Calculated properties

## rutile GeO2 [P42/mnm], vacancy on O's site, neutral, averaged over directions
r2SCAN + T-matrix and Boltzmann transport results
remark: this method missed its lab check; a lower structure may have been missed; this charge state may not be the stable one
lattice contribution to the thermal conductivity at 300 K with 1 × 10¹⁷ defects per cm³: 53.5 W/m·K
phononic thermal conductivity at 300 K with 1 × 10¹⁸ defects per cubic centimeter: 53.2 W/m·K
κ<sub>L</sub> at 300 K with 1 × 10¹⁹ defects/cm³: 50.3 W/m·K
lattice thermal conductivity κ<sub>L</sub> (300 K, 1e20 defects/cm³): 37.0 W/m·K
lattice thermal conductivity at 300 K for a defect concentration of 1 × 10²¹ cm⁻³: 16.6 W/m·K

## rutile SnO2 [P42/mnm], Be on Sn's site, charge -2, Be relaxed off the site, no free-carrier scattering, 1e20 defects/cm³, averaged over directions
HSE06 (partly with r2SCAN force constants) + T-matrix and Boltzmann transport results
remark: the same calculation in r2SCAN missed its lab check on dopants that give free carriers
phonon thermal conductivity at 300 K with the defect's mass mismatch but unchanged force constants: 40.5 W/m·K

## indium nitride, W at the In position, q = +3, defect density 1×10²⁰ cm⁻³, without phonon-carrier scattering, orientational average
HSE06 (partly with r2SCAN force constants) + T-matrix and Boltzmann transport results
remark: the same calculation in r2SCAN missed its lab check on dopants that give free carriers; the defect's scattering is probably a little low; from a small supercell, whose images affect the defect strongly
lattice thermal conductivity (T = 300 K, boundary mean free path Λ<sub>b</sub> = 20 nm): 8.74 W/m·K
lattice thermal conductivity (T = 300 K, boundary mean free path Λ<sub>b</sub> = 100 nm): 17.1 W/m·K
lattice thermal conductivity (T = 300 K, boundary mean free path Λ<sub>b</sub> = 1000 nm): 31.6 W/m·K

## gallium nitride, Ni at the Ga position, defect conc. 1E20/cm3, q = -1, 2 unpaired e⁻, directional avg., excl. free-carrier scattering
r2SCAN + T-matrix and Boltzmann transport results
remark: this method missed its lab check on dopants that give free carriers; the defect's scattering is probably a little low; leaves out scattering by the defect's spin or reorientation
κ<sub>L</sub> (300 K, defect IFC perturbation only): 124 W/m·K

## 4H-SiC [P63mc], interstitial Pt, 4H polytype, neutral, averaged over directions
PBEsol (partly with r2SCAN force constants) + T-matrix and Boltzmann transport results
remark: the same calculation in r2SCAN missed its lab check; from a small supercell, whose images affect the defect strongly
lattice contribution to the thermal conductivity at 300 K with 1 × 10¹⁷ defects per cm³: 419 W/m·K
phononic thermal conductivity at 300 K with 1 × 10¹⁸ defects per cubic centimeter: 377 W/m·K
κ<sub>L</sub> at 300 K with 1 × 10¹⁹ defects/cm³: 245 W/m·K
lattice thermal conductivity κ<sub>L</sub> (300 K, 1e20 defects/cm³): 91.4 W/m·K

## cubic indium oxide, Mn at the In position, In site of C2 symmetry, q = +2, 2 unpaired e⁻, no free-carrier scattering
HSE06 (partly with r2SCAN force constants) + T-matrix and Boltzmann transport results
remark: the same calculation in r2SCAN missed its lab check on dopants that give free carriers; the defect's scattering is probably a little low; leaves out scattering by the defect's spin or reorientation
lattice contribution to the thermal conductivity at 300 K with 1 × 10¹⁷ defects per cm³: 12.8 W/m·K
phononic thermal conductivity at 300 K with 1 × 10¹⁸ defects per cubic centimeter: 12.7 W/m·K
κ<sub>L</sub> at 300 K with 1 × 10¹⁹ defects/cm³: 12.4 W/m·K
lattice thermal conductivity κ<sub>L</sub> (300 K, 1e20 defects/cm³): 10.3 W/m·K
lattice thermal conductivity at 300 K for a defect concentration of 1 × 10²¹ cm⁻³: 5.96 W/m·K

## baddeleyite-type hafnium oxide, P interstitial, q = +3, without scattering by free carriers, defect density 1e20 cm^-3, a < b < c setting
HSE06 (partly with r2SCAN force constants) + T-matrix and Boltzmann transport results
remark: the same calculation in r2SCAN missed its lab check on dopants that give free carriers; the defect's scattering is probably a little low; the host's anharmonic force constants fit less well than usual
κ<sub>L</sub> along a at 300 K: 9.96 W/m·K
κ<sub>L</sub> along b at 300 K: 10.4 W/m·K
lattice thermal conductivity perpendicular to the ab plane at 300 K: 8.61 W/m·K

## wurtzite AlN [P63mc], As on Al's site, charge -1, 1 unpaired electron, no free-carrier scattering, 1e20 defects/cm³, averaged over directions
r2SCAN + T-matrix and Boltzmann transport results
remark: this method missed its lab check on dopants that give free carriers; leaves out scattering by the defect's spin or reorientation
phonon thermal conductivity at 300 K with the defect's mass mismatch but unchanged force constants: 184 W/m·K

## zinc-blende GeSi [F-43m], Ir at the Ge position, ordered host, 1×10²⁰ defects per cm³ in charge state 0, spin 2S = 1
r2SCAN + T-matrix and Boltzmann transport results
remark: this method missed its lab check; leaves out scattering by the defect's spin or reorientation; the real, disordered material conducts heat much less well
phonon thermal conductivity at 300 K with the defect's mass mismatch but unchanged force constants: 47.0 W/m·K
κ<sub>L</sub> (300 K, defect IFC perturbation only): 39.5 W/m·K

## diamond-cubic Ge [Fd-3m], I on Ge's site, charge +1, no free-carrier scattering
PBEsol (partly with r2SCAN force constants) + T-matrix and Boltzmann transport results
remark: the same calculation in r2SCAN missed its lab check on dopants that give free carriers; rough, as its electronic state depends on the k-points; the host's gap nearly or wholly closes in this functional; the force constants are rough
lattice contribution to the thermal conductivity at 300 K with 1 × 10¹⁷ defects per cm³: 49.7 W/m·K
phononic thermal conductivity at 300 K with 1 × 10¹⁸ defects per cubic centimeter: 48.3 W/m·K
κ<sub>L</sub> at 300 K with 1 × 10¹⁹ defects/cm³: 40.3 W/m·K
lattice thermal conductivity κ<sub>L</sub> (300 K, 1e20 defects/cm³): 22.6 W/m·K

## beta-silicon nitride [P6<sub>3</sub>/m], Bi at the Si position, q = -1, Bi relaxed off-site to a vacancy–interstitial-like geometry, no electron–phonon scattering, isotropic average
r2SCAN + T-matrix and Boltzmann transport results
remark: this method missed its lab check on dopants that give free carriers; the defect's scattering is probably a little low; rough, as it's largely extrapolated to long waves; this method makes the pure crystal's conductivity far too high
lattice thermal conductivity at 300 K for a defect concentration of 1 × 10²¹ cm⁻³: 13.9 W/m·K

## ZnTe [F-43m], Mg on Zn's site, neutral
PBEsol (partly with r2SCAN force constants) + T-matrix and Boltzmann transport results
remark: the same calculation in r2SCAN missed its lab check; the change in the bonds probably reaches beyond the atoms calculated
lattice contribution to the thermal conductivity at 300 K with 1 × 10¹⁷ defects per cm³: 21.6 W/m·K
phononic thermal conductivity at 300 K with 1 × 10¹⁸ defects per cubic centimeter: 21.6 W/m·K
κ<sub>L</sub> at 300 K with 1 × 10¹⁹ defects/cm³: 21.1 W/m·K
lattice thermal conductivity κ<sub>L</sub> (300 K, 1e20 defects/cm³): 17.7 W/m·K
lattice thermal conductivity at 300 K for a defect concentration of 1 × 10²¹ cm⁻³: 8.88 W/m·K

## c-boron phosphide, W at the B position, charge state q = 0, spin S = 1/2
r2SCAN + T-matrix and Boltzmann transport results
remark: this method missed its lab check; leaves out scattering by the defect's spin or reorientation; rough, as it's largely extrapolated to long waves; rough, as its electronic state depends on the k-points; the force constants are rough; sensitive to a small gap between the defect's levels
lattice thermal conductivity at 300 K for a defect concentration of 1 × 10²¹ cm⁻³: 26.0 W/m·K

## zinc-blende InP [F-43m], Cr on In's site, neutral, 3 unpaired electrons
HSE06 (partly with r2SCAN force constants) + T-matrix and Boltzmann transport results
remark: the same calculation in r2SCAN missed its lab check; leaves out scattering by the defect's spin or reorientation; rough, as it's largely extrapolated to long waves; rough, as its electronic state depends on the k-points; rough, as an atom is too loosely held to be harmonic
lattice thermal conductivity at 300 K for a defect concentration of 1 × 10²¹ cm⁻³: 1.74 W/m·K

## silicon, substitutional Rh, q = -1, defect density 1×10²⁰ cm⁻³, without phonon-carrier scattering
r2SCAN + T-matrix and Boltzmann transport results
remark: this method missed its lab check on dopants that give free carriers; rough, as its electronic state depends on the k-points; its structure depends on the supercell's size
lattice thermal conductivity (T = 300 K, boundary mean free path Λ<sub>b</sub> = 20 nm): 11.9 W/m·K
lattice thermal conductivity (T = 300 K, boundary mean free path Λ<sub>b</sub> = 100 nm): 20.5 W/m·K
lattice thermal conductivity (T = 300 K, boundary mean free path Λ<sub>b</sub> = 1000 nm): 27.4 W/m·K

## zinc selenide, As at the Zn position, q = +1, defect density 1×10²⁰ cm⁻³, without phonon-carrier scattering
r2SCAN + T-matrix and Boltzmann transport results
remark: this method missed its lab check on dopants that give free carriers; the defect's scattering is probably a little low
κ<sub>L</sub> (300 K, defect IFC perturbation only): 10.8 W/m·K